First-principles data

r2SCAN ΔSCF on r2SCAN+rVV10 geometries predicts that an F atom (no bond to the surface; accepting 3 H bonds from N) of reacted hexafluorobutadiene (split into C4HF5 (with H from the slab, on N) and F (with no bond to the surface)) on AlN(0001) slab with a mixed top termination of 75% Al–NH₂ and 25% Al–NH₃ (surface concentration Γ = 1.00 nm⁻²) (remark: not checked against measurements; the slab has an unscreened polarization field; other products may be lower) has a F 1s BE shift from gas-phase C₄F₆ F bonded to C with a 1.35 Å F–C bond of -7.40 eV, an initial-state part of the F 1s shift (relative to F bonded to C in gaseous C4F6, F-C 1.35 Å) of -5.74 eV and a final-state (screening) part of the F 1s shift (relative to F bonded to C in gaseous C4F6, F-C 1.35 Å) of -1.66 eV.
DFT-PBEsol gives polar orthorhombic Hf₀.₅Zr₀.₅O₂ (space group Pca2_1) with 6.25% of the cations replaced by Sr and 12.5% by Nb (zero stress, one Hf₁₃Zr₁₃Nb₄Sr₂O₆₄ special quasirandom structure (SQS)) (remark: not checked against measurements) a bulk modulus (Voigt–Reuss–Hill average) of 193 GPa and a shear modulus (Voigt–Reuss–Hill average) of 91 GPa.
DD-r2SCAN predicts that a nitrogen-on-oxygen substitution in alpha-Al₂O₃ (R-3c, rhombohedral) (net spin moment: 0 μB for charge +1, 1 μB for charge 0) (remark: the spin is unsure) has a mass-weighted atomic displacement between the relaxed +1 and 0 charge states of 3.89 amu^½ Å and a peak atomic displacement for the +1/0 charge-state pair of 0.73 angstrom.
rev-vdW-DF2 gives WF adsorbed on (112)-oriented, Si-terminated tetragonal WSi₂ after prior adsorption of 9.6 O atoms/nm² (slab cell with a surface area of 1.24 nm²) (remark: the surface itself rearranges; the layer rearranges into a lower form than its reference; an adsorbed state may be short-lived; the search may have missed a lower arrangement of the layer; may include a further rebuilding of the surface) a minimum adsorbate–surface W–Si distance of 2.42 angstrom, a shortest adsorbate-surface W-W bond length of 2.60 angstrom and an adsorbate W–F bond length of 1.87 angstrom.
r2SCAN+rVV10 gives the etch step (*O)2SiF2 + HF(g) + HF(g) → (*O)SiF3 + *OH + HF(g) (HF breaking the Si-O back bond, with a second HF as the proton's relay; once the site has reacted with 1 HF) on amorphous SiO2 with 1.4 free OH per nm² (at the Si that starts bonded to F at 1.58, F at 1.58, O at 1.59 and O at 1.61 Å, whose 1.59 Å bond breaks, 1.45 nm² cell) (remark: not checked against measurements; one patch of a glass that a learned potential made; one site of one small amorphous model; the surface is metastable, as it has a lower form) an E_coads (both molecules before reaction, negative when bound) of -1.04 eV.
PBEsol (partly with r2SCAN force constants) + T-matrix predicts that a cobalt-on-boron substitution in cubic BAs (charge state -1, 3 unpaired electrons) (remark: not checked against measurements; leaves out scattering by the defect's spin or reorientation; from a small supercell, whose images affect the defect strongly) has a lowest resonance frequency of phonon scattering from scattering phase shifts, sharp and broad resonances alike of 3.5 THz.
DFT (r2SCAN) predicts that a free-standing 0.42 nm diameter [10-10] nanowire of Ti (P6₃/mmc, hexagonal) (4 atoms/cell) (remark: not checked against measurements; magnetic here, unlike the bulk, perhaps spuriously) has an energy per atom relative to the bulk crystal at 0 K of 2.316 eV/atom and an excess energy per unit nominal surface area at 0 K of 2.23 J/m^2.
r2SCAN+rVV10 predicts that a shorted capacitor of polar (Pca21) HfO2 (001) between Pt(110) electrodes (8 cation planes thick, fcc Pt strained to fit the film, abrupt single-domain model, polarization counted from cubic fluorite, polarized from bottom to top, with one O moved from the film's outermost layer into the electrode at the top interface, one per 79 Å², neutral cell) (remark: not checked against measurements; the electrode is strained by up to 6.2%; an electrode reconstructed; the defect may be spread over several sites) has a distance of the closest platinum atom from the vacancy site in the optimised geometry of 1.80 angstrom, a distance of the closest oxygen atom from the vacancy site in the optimised geometry of 2.43 angstrom, a distance of the closest hafnium atom from the vacancy site in the optimised geometry of 2.02 angstrom and a nearest Pt distance from the moved O, relaxed geometry of 1.97 angstrom.
r2SCAN ΔSCF on r2SCAN+rVV10 geometries gives a surface Ta atom (bonded to 3 N, and to O and 2 C of the adsorbate; 0.1 Å above the adsorbate-free surface's top heavy atom) beside reacted Mo(CO)6 (split into C5MoO5 (on Ta) and CO (on Ta)) on bare θ-TaN(0001), ending in Ta (surface concentration Γ = 1.12 nm⁻²) (remark: its lab check passed, but had no case like this; the surface is metastable, as it has a lower form; its calibration, in a metal, may not carry over; other products may be lower) a binding energy of the Ta 4f7/2 photoemission line (zero at the Fermi level, calibrated using one measured line) of 23.55 eV.
harmonic transition-state theory on RPBE//rev-vdW-DF2 gives the reaction Rh(cod)(Cp)* → Rh(cyclo[CCHCHCHCH])(cod)* + H* on Rh(211) precovered with 7.9 NH per nm² (1.78 nm² cell, cod: 1,5-cyclooctadiene) (remark: may be too fast, as any rise to the separated fragments isn't counted) a log10(sr) at 300 °C, with sr the reactive sticking coefficient without blocking by the layer of -19.0.
DFT (r2SCAN) gives an O atom (bonded to 2 In and 2 Ga; 3.68 Å from the defect) at an O vacancy holding two H (charge +2; as one H on metal and a hydroxyl; the missing O was bonded to 1 In and 2 Ga; nearest metals Ga at 1.9 Å, In at 2.2 Å, Ga at 2.5 Å, Ga at 2.8 Å and Ga at 3.6 Å) in amorphous In-Ga mixed oxide with a molar In-to-Ga ratio of 1:2 (remark: not checked against measurements; a learned potential made the glass; without the cell's charged background, about 0.2 eV higher per unit of positive charge; with the core hole its sign may differ) an O 1s binding energy shift in the initial-state approximation, relative to the O mean in the pristine film of 0.33 eV and a ΔEB(O 1s, initial state) with respect to the same site in the defect-free cell of 0.37 eV.
harmonic transition-state theory on optB88-vdW//rev-vdW-DF2 gives the bond-breaking step MoO₂F₂* → MoO₂F* + fluorine adatom on molybdenum (110) with a preadsorbed C₂H₅ density of 3.6 nm⁻² (slab cell with a surface area of 1.12 nm²) (remark: the same calculation in rev-vdW-DF2 missed its lab check on clean surfaces' barriers; may be too fast, as any rise to the separated fragments isn't counted) a lg(k_fwd/s⁻¹) at 200 °C of 7.9, a lg(k_fwd/s⁻¹) at 300 °C of 8.8, a lg(k_fwd/s⁻¹) at 400 °C of 9.5 and a log10(sr) at 300 °C, with sr the reactive sticking coefficient without blocking by the layer of 0.0.